Simulation summary

* glassy InGaZnO₄, O atom (bonded to 1 Ga and 2 Zn at 1.83 to 1.93 Å), quenched sample no. 4, free of defects: LAK on r²SCAN geometries (remark: such values missed their lab check; a learned potential made the glass) ¹⁷O quadrupole coupling C_Q (eQV_zz/h) 4.77 MHz